## an O vacancy with added 2 H near the interface of amorphous SiO2 on amorphous InGaZnO4 (model 2), 1.8 Å into the amorphous SiO2 from interface 2
r²SCAN results
remark: one site in one model; the passivant doesn't stay bonded at the defect; its depth differs with its charge; not checked against measurements
E<sub>b</sub> relative to 2 free H atoms (positive if bound), E<sub>F</sub> at the VBM of a-InGaZnO<sub>4</sub>: 7.85 eV
binding energy of 2 H relative to free atoms (positive = bound), with the Fermi level at midgap of amorphous InGaZnO<sub>4</sub>: 6.34 eV

## InGaZnO<sub>4</sub> (amorphous, quench rate = 3 K/ps), O atom (neighbours Ga at 1.86 Å (which has 4 O), Zn at 1.98 Å (5 O), Ga at 2.09 Å (6 O), In at 2.39 Å (3 O); 3.49 Å from the defect) at an O vacancy (charge 0; the missing O was bonded to 1 In, 1 Ga and 2 Zn; nearest metals In at 1.5 Å, Ga at 1.8 Å, Zn at 2.2 Å, Zn at 2.7 Å and Ga at 3.5 Å)
r2SCAN with a full core hole results
remark: such values missed their lab check; a learned potential made the glass; includes a lasting rearrangement of the glass
shift in the O K-edge absorption threshold with respect to the same atom without the defect: 0.20 eV
shift of the intensity-weighted mean energy of the O K-edge absorption vs. the same atom with the defect absent: -0.16 eV

## a-InGaZnO (In:Ga:Zn = 1:1:2), O vacancy holding one H (charge 0; as H on metal; the missing O was bonded to 1 In and 2 Zn; nearest metals In at 1.6 Å, Zn at 2.2 Å, Zn at 2.4 Å, Zn at 3.1 Å and Ga at 3.4 Å)
r²SCAN results
remark: not checked against measurements; a learned potential made the glass; it may ionize in a larger cell; this form is never the stable one in HSE06
overall ESR hyperfine broadening from In, Ga and H nuclei (standard deviation σ): 339.0 mT
standard deviation of the full EPR spectrum due to In, Ga and H hyperfine splittings excluding the largest-contributing nucleus: 32.7 mT
spin participation ratio (as a fraction of a cell of about 160 atoms): 0.049

## CH2C(CH)CH2 adsorbed on Al/Ir-terminated IrAl(110)
optB88-vdW//rev-vdW-DF2 results
remark: the same calculation in rev-vdW-DF2 missed its lab check
E<sub>form</sub> using CH<sub>4</sub> gas and H<sub>2</sub> gas as references: 4.18 eV

## adlayer of dmap on Al/Ni-terminated NiAl(110), 0.94 nm² cell, dmap: 1-dimethylamino-2-propoxide
rev-vdW-DF2 results
φ (coverage 4.3 nm⁻²): 3.69 eV
average net Bader charge on each adsorbate at 4.3 nm^-2: -0.86 e

## non-ferroelectric orthorhombic HfO<sub>2</sub> with Pbcn symmetry, clamped to the polar phase's (001) plane at +1% biaxial strain, in its own lowest orientation
LDA results
remark: not checked against measurements
energy relative to the polar orthorhombic Pca2_1 film: 154.4 meV per formula unit

## *BH<sub>2</sub>N(CH<sub>3</sub>)<sub>2</sub> → *BHN(CH<sub>3</sub>)<sub>2</sub> + *H over Mo(110)
r2SCAN+rVV10//rev-vdW-DF2 results
remark: the same calculation in rev-vdW-DF2 missed its lab check
intrinsic activation energy of the surface step, from the adsorbed reactant: 0.50 eV
apparent activation energy relative to the gas-phase reactant: -2.28 eV

## O vacancy close to the Ge(001)/GeO<sub>2</sub> interface, 5.1 Å into the amorphous GeO2 from interface 2, total charge 0, reaction: Ge-Ge + H2 → Ge-H + H-Ge
RPBE results
remark: one path at one site in one model; may include a change elsewhere in the stack; not checked against measurements
forward activation energy: 1.48 eV
barrier height for the reverse reaction: 2.10 eV
energy change of the reaction (products minus reactants): -0.62 eV

## adsorbate-free Si(100) with buckled Si-Si dimers in a p(2×2) arrangement, Co atom (bonded to 6 C, and to Si of the surface) of intact adsorbed CoCp(CO)2, coverage 0.85 per nm²
PBEsol ΔSCF on r2SCAN+rVV10 geometries results
remark: its lab check passed, but had no case like this; partly dissociated, with a bond stretched by over 18%; its calibration, in a metal, may not carry over; less sure, as electrons probably drifted into a level that the hole pulls down; less sure for a transition metal in a compound
binding energy E<sub>b</sub> of the cobalt 2p3/2 level with respect to the vacuum level of the surface without adsorbates (calibrated to one measured line): 785.98 eV

## glassy SiO<sub>2</sub>, one NH3 molecule
transition-state theory on PBE0-D3(BJ) on r2SCAN+rVV10 geometries results
remark: not checked against measurements; a learned potential made the glass; uncertain by an order of magnitude or more; a real film may be far more permeable; in some cells a lower path may be missing
median log10 gas permeability over 5 cells (mol·m⁻¹·s⁻¹·Pa⁻¹, dilute limit, 200 °C): -18.7
median log10 gas permeability over 5 cells (mol·m⁻¹·s⁻¹·Pa⁻¹, dilute limit, 400 °C): -17.8
median log10 gas permeability over 5 cells (mol·m⁻¹·s⁻¹·Pa⁻¹, dilute limit, 900 °C): -16.6

## H<sub>2</sub> on EtCp-precovered Rh(111) (2.5 EtCp/nm²), 1.57 nm² cell
RPBE//rev-vdW-DF2 results
remark: the same calculation in rev-vdW-DF2 missed its lab check on clean surfaces; an adsorbed state may be short-lived; it may split as it lands
chemisorption or physisorption energy (negative if bound): 0.11 eV

## romarchite (stannous oxide), Re dopant on a Sn site
r2SCAN+rVV10 results
remark: this charge state isn't settled
nearest-neighbour Re–O distance, charge state +1: 1.93 Å
Re displacement from the ideal lattice site, charge state +1: 0.45 Å

## the reaction SiHN(C(CH3)(NCH3))(CH3)* → SiN(C(CH3)(NCH3))(CH3)* + H* on Ni/Si-terminated NiSi(111)
r2SCAN+rVV10//rev-vdW-DF2 results
remark: the same calculation in rev-vdW-DF2 missed its lab check; the surface itself rearranges
intrinsic activation energy of the surface step, from the adsorbed reactant: 0.03 eV

## the reaction Ru(C6H6)(chd)* → Ru(cyclo[CH2CHCHCHCHCH])(C6H6)* + H* on Al-terminated RuAl(100), chd: 1,3-cyclohexadiene
harmonic transition-state theory on optB88-vdW//rev-vdW-DF2 results
remark: the same calculation in rev-vdW-DF2 missed its lab check on barriers; the barrier may be too low, as DFT didn't follow the whole path
log10(k<sub>1</sub>/s⁻¹), forward step, T = 200 °C: 4.9
log10(k<sub>1</sub>/s⁻¹), forward step, T = 300 °C: 6.1
log10(k<sub>1</sub>/s⁻¹), forward step, T = 400 °C: 6.9
log10(k<sub>rev</sub>/s⁻¹) at 300 °C, per site at unit coverages: -6.9
log₁₀ of the surface reaction probability per collision from the gas phase at 300 °C: -5.0

## a-InGaZnO (In:Ga:Zn = 4:2:3), O atom (bonded to 2 In, 1 Ga and 1 Zn; 3.55 Å from the defect) at interstitial H (charge +1; as a hydroxyl; nearest metals Zn at 2.4 Å, In at 2.5 Å, Zn at 2.6 Å, In at 2.7 Å and Ga at 3.0 Å)
HSE06 on r2SCAN geometries results
remark: such values missed their lab check; a learned potential made the glass
C_Q (e²qQ/h) of ¹⁷O: 2.39 MHz

## aqueous-phase [Zn(CN)(H<sub>2</sub>O)<sub>5</sub>]+, octahedral, singlet, ligand bound by 1 C; ligand, in any protonation state: cyanide
B3LYP-D4/C-PCM with no outer waters results
bond length between Zn and the ligand C atom: 2.051 Å
length of the shortest Zn–OH₂ bond: 2.172 Å
maximum Zn–O distance to coordinated water: 2.194 Å

## gaseous Ir(OH)2, name: dihydroxoiridium
binary-encounter-Bethe (BEB) theory on Hartree-Fock orbitals with an ωB97M-V threshold results
remark: not checked against measurements; Hartree-Fock's electronic state may differ from DFT's; a ground state's spin is unsure; spin-contaminated
Maxwellian EII rate coefficient at kT_e = 2 eV: 2.1e-16 m³/s
Maxwellian EII rate coefficient at kT_e = 3 eV: 1.7e-15 m³/s
Maxwellian EII rate coefficient at kT_e = 5 eV: 1.1e-14 m³/s
Maxwellian EII rate coefficient at kT_e = 10 eV: 5.8e-14 m³/s

## the aqueous oxidation of the Si-Ge bond of SiH2(GeH3)-GeH3 (a cluster model of SiGe) by peracetic acid with HF, 3 further explicit waters, etchant at 1 mol/L, its parts already together, one-step oxidation
LC-ωPBE-D3(BJ)/SMD//B3LYP-D4 results
remark: this method missed its lab check
Gibbs free energy of association of the separated reactants into the reactant complex at 25 °C: 17.5 kJ mol⁻¹
Gibbs energy of the transition state relative to the separated reactants (Si-O forms, Ge-O forms, Si-Ge breaks, O-O breaks and 2 H transfers, 25 °C): 136.2 kJ/mol
ΔG of the product complex vs. separated reactants (25 °C): -406.0 kJ mol⁻¹

## gas-phase dissociation allyl⁺ → CH2=C=CH2 + H⁺, parent molecule: allyl radical
ωB97M-V//ωB97X-D3(BJ) results
remark: not checked against measurements
0 K dissociation energy: 7.82 eV

## gaseous Sc(NH2)⁻, doublet, anion of: amidoscandium
ωB97X-D3(BJ) results
ω_1 (harmonic, 6 modes in ascending order): 315 cm^-1
ω_2 (harmonic, 6 modes in ascending order): 347 cm^-1
ω_3 (harmonic, 6 modes in ascending order): 530 cm^-1
ω_4 (harmonic, 6 modes in ascending order): 1535 cm^-1
ω_5 (harmonic, 6 modes in ascending order): 3513 cm^-1
ω_6 (harmonic, 6 modes in ascending order): 3601 cm^-1

## layered hexagonal (held flat) Al0.67Sc0.33N with Lu on 8.33% of the cation sites, stress-free, one quasi-random Al28Sc16Lu4N48 cell
r2SCAN+rVV10 results
average effective coordination number of Al: 4.5
average bond distance of Al to its bonded neighbors: 1.984 Å
average effective coordination number of Sc: 4.8
average bond distance of Sc to its bonded neighbors: 2.120 Å
average effective coordination number of Lu: 4.9
average bond distance of Lu to its bonded neighbors: 2.185 Å

## monoclinic (P21/c) HfO2 with La on 6.25% of the cation sites and compensating vacancies on 1.56% of the O sites, stress-free, one quasi-random Hf30La2O63 cell
r2SCAN+rVV10 results
remark: not checked against measurements
orientationally averaged ε<sub>∞</sub>: 4.58

## Al-terminated Os2Al3-type Os2Al3(001) with a flat, clean surface, cut with its top layer 1.26 Å above the next (Os) layer, primitive surface cell
PBEsol with spin–orbit coupling + Boltzmann transport results
remark: the same calculation in r2SCAN missed its lab check on pure metals
non-specularity 1 − p of electron scattering (0 if specular): 0.001
surface-scattering contribution to the resistivity–thickness product per surface, thick-film limit: 0.02 μΩ cm nm
1 - p, unrelaxed (0 for a specular surface): 0.001
excess resistivity × film thickness per surface, thick-film limit, assuming completely diffuse surface scattering: 11.04 μΩ cm nm

## Mg3Au in P63cm, r2SCAN structure
PBEsol + Boltzmann transport with a constant mean free path results
remark: the same calculation in r2SCAN missed its lab check; a component's sign depends on the scattering that is assumed; may not be converged
initial slope dρ_H/dB of the ordinary Hall resistivity for B ∥ a at 295 K (negative if electron-like): 1.47 ×10⁻¹⁰ m³/C
low-field ordinary Hall coefficient R<sub>H</sub> at 295 K for B ∥ c: -0.424 ×10⁻¹⁰ m³/C
orientationally averaged weak-field ordinary Hall coefficient at 295 K: 0.836 ×10⁻¹⁰ m³/C

## gas-phase reaction TiEt4 + NH3 → TiEt3(NH2) + C2H6
transition-state theory on ωB97M-V//PBE0-D3(BJ) results
remark: not checked against measurements; the barrier from the reactants' complex may be much higher
log10(k′/s⁻¹), with k′ the pseudo-first-order rate constant at 100 Pa co-reactant and 200 °C: -4.7
log10(k′/s⁻¹), with k′ the pseudo-first-order rate constant at 100 Pa co-reactant and 300 °C: -3.6
log10(k′/s⁻¹), with k′ the pseudo-first-order rate constant at 100 Pa co-reactant and 400 °C: -2.8

## amorphous In-Ga-O with In:Ga = 1:2, Ga atom (bonded to 5 O at 1.88 to 2.07 Å), defect-free, quenched sample 1
r²SCAN results
remark: such values missed their lab check; a learned potential made the glass
NQCC C_Q for Ga-71: 23.8 MHz
EFG tensor asymmetry: 0.28

## interstitial H near the interface of amorphous Al2O3 on amorphous In3GaZn2O8, 6.8 Å into the amorphous In3GaZn2O8 from interface 2, bonded to 1 O at charge +1, bonded to 1 In + 1 Zn at charge -1, Fermi level at the VBM of amorphous In3GaZn2O8, against H2 molecules
HISS results
remark: one site in one model; not checked against measurements
formation energy (q = +1): -4.17 eV
formation energy (q = -1): 4.05 eV

## gas-phase dissociative ionization e⁻ + SiMe2I → SiMeI + CH3⁺ + 2 e⁻
ωB97M-V//ωB97X-D3(BJ) results
remark: not checked against measurements
minimum energy thermochemically required for the reaction at 0 K: 12.05 eV

## the aqueous oxidation of the Ge-H bond of GeH(SiH3)(OH)-H (a cluster model of SiGe) by H2O2, 3 further explicit waters, etchant at 1 mol/L, one-step oxidation
ωB97M-V/C-PCM//B3LYP-D4 results
remark: this method missed its lab check; probably too high, as this functional overestimates saddles with a long O-O bond
transition-state free energy at 25 °C referenced to infinitely separated reactants (Ge–O and H–O bonds formed, Ge–H and O–O bonds broken, 4 H transferred): 162.4 kJ mol⁻¹

## scission of surface-bound CH<sub>2</sub>CH(CH)O into surface-bound CH<sub>2</sub>CHO and CH on Ir(111)
r2SCAN+rVV10//rev-vdW-DF2 results
remark: not checked against measurements
ΔE<sub>rxn</sub> (species adsorbed separately): -1.27 eV

## orthorhombic Ag<sub>3</sub>Sb in No. 59, r2SCAN structure, axes a < c < b
HSE06 results
ballistic conductance per unit area across the (001) plane: 0.182 ×10¹⁵ S/m²
ballistic conductance per unit area across the (100) plane: 0.243 ×10¹⁵ S/m²
ballistic conductance per unit area across the (010) plane: 0.199 ×10¹⁵ S/m²
ballistic conductance per unit area across the (110) plane: 0.234 ×10¹⁵ S/m²
ballistic conductance per unit area across the (101) plane: 0.226 ×10¹⁵ S/m²
ballistic conductance per unit area across the (011) plane: 0.198 ×10¹⁵ S/m²

## W(110) (clean surface), reaction Hf(NMe2)4 → C8H23HfN4* + H* (by C-H scission; Hf(NMe2)4 = tetrakis(dimethylamido)hafnium) at a full inhibitor layer of (dimethylamino)trimethylsilane (bound by SiMe3(NMe2) → SiC5H14N* + ½ H2; 2.0 per nm²), 1.48 nm² cell, gas at 10 Pa
transition-state theory on r2SCAN+rVV10 results
remark: not checked against measurements; an unconfirmed saddle; the inhibitors move aside, over an unknown barrier; with estimated vibrations
activation energy for reaction out of the adsorbed state from the Arrhenius equation at 250 °C: 0.67 eV
log10 of the frequency factor for reaction of the adsorbed molecule in s⁻¹ at 250 °C: 8.5
common logarithm of the forward reaction rate coefficient (per second, from the adsorbed state) at 250 °C: 2.1
log10(k_−1/s⁻¹) for the reverse step at 250 °C: 6.7
log10 of the fraction of impinging molecules that react at 250 °C: -11.4